double perovskite Sr<sub>2</sub>CoUO<sub>6</sub> was studied in r²SCAN+U, where its volume equals 13.8 Å³ per atom.
Within RPA, on RPBE's structures, the (131) face of C49-TiSi<sub>2</sub> (sites: 1) is found to have an adsorption energy of N in the RPA of -0.93 eV.
The (120) surface of Mg38HgS39 (space group P4) was studied in r2SCAN, where its surface energy equals 0.47 J/m².
Within r2SCAN, KCuZrSe3 (space group Cmcm) is found to have a volume of 24.3 Å³ per atom.
Within HSEsol, SrHfF6 (space group Fm-3m) is found to have a computed band gap of 9.42 eV.
Within r2SCAN, the (401) face of monoclinic Y<sub>2</sub>O<sub>3</sub> (space group C2/m, No. 12) is found to have a surface energy of 1.07 J/m². As measured, Y2O3 (monoclinic, C2/m) has a mean surface energy of 2.78 J/m² (surface enthalpy).
Within r2SCAN, W<sub>3</sub>Cl<sub>2</sub>F<sub>14</sub> (space group P-1, No. 2) is found to have an electronic permittivity by r2SCAN of 2.55.
InSeS (space group P2<sub>1</sub>/c, No. 14) was studied in r²SCAN+rVV10, where its bulk modulus equals 36 GPa.
Cs<sub>2</sub>InGaF<sub>6</sub> (space group Fm-3m, No. 225) was studied in r²SCAN+rVV10, where its volume equals 18.5 Å³ per atom.
MgNiMn3O8 (space group R-3m) was studied in r²SCAN+U, where its shear modulus equals 74 GPa and its Young's modulus equals 184 GPa.
Within r²SCAN+rVV10, Li<sub>7</sub>Ga<sub>9</sub>S<sub>16</sub> (space group P1, No. 1) is found to have a formation energy of -1.08 eV per atom.
Within RPA, on RPBE's structures, the (001) face of Rh<sub>3</sub>InAl<sub>2</sub> (space group P4/mmm, No. 123) (sites: 2) is found to have an adsorption energy of CO in the RPA of -0.44 eV.
Within r²SCANh, Cu<sub>16</sub>AlB<sub>15</sub>OSe<sub>31</sub> (space group P1, No. 1) is found to have a volume of 17.0 Å³ per atom.
Within r²SCAN+rVV10, the (0001) face of Ta<sub>2</sub>Ga<sub>2</sub>C (space group P6<sub>3</sub>/mmc, No. 194) is found to have a work function of 4.45 eV.
Within HSEsol, AgIn<sub>27</sub>As<sub>27</sub>I (space group R3, No. 146) is found to have a magnetic moment of 0.00 μB per atom.
TlSr<sub>2</sub>NbO<sub>6</sub> (space group P2<sub>1</sub>/c, No. 14) was studied in r2SCAN, where its shear modulus equals 59 GPa and its Young's modulus equals 155 GPa.
Within r2SCAN, the (001) surface of Pb2BeSi2O7 (space group P-421m) is found to have an adsorption energy of H2O of -0.55 eV.
Within r²SCAN+U, Ca<sub>4</sub>Ce<sub>4</sub>Al<sub>4</sub>Ge<sub>3</sub>SiO<sub>24</sub> (space group R3, No. 146) is found to have a volume of 10.4 Å³ per atom.
Li<sub>2</sub>MgSiSe<sub>4</sub> (space group I-4, No. 82) was studied in r²SCAN, without spin-orbit coupling, over all directions, where its electron effective mass equals 0.91 electron masses.
Within r2SCAN, Hf<sub>6</sub>Zn<sub>6</sub>N (space group Fd-3m, No. 227) is found to have a shear modulus of 69 GPa and a Young's modulus of 175 GPa.
Within r2SCAN, cubic double perovskite Sr<sub>2</sub>AlTaO<sub>6</sub> is found to have a magnetic moment of 0.00 μB per atom.
The (100) face of ZnVO<sub>3</sub>F (space group Pca2<sub>1</sub>, No. 29) was studied in band alignment in G0W0 (on r²SCAN's bands), where its ionisation energy by G0W0 equals 9.21 eV and its electron affinity by G0W0 at the most stable face equals 5.56 eV.
Within r²SCAN+rVV10, SrSiO3 (space group Cmcm) (temperature: 1000, phases: crystal) is found to have a volume of the crystal at 1000 K, by ab initio dynamics of 15.25 Å³ per atom.
Within r2SCAN, Ti4Hg2Zn3 (space group I4/mmm) is found to have a density of 8.65 g/cm³, an energy above competing phases of 41 meV/atom, a cohesive energy of 2.84 eV/atom and a states at Fermi level of 0.45 per eV per atom.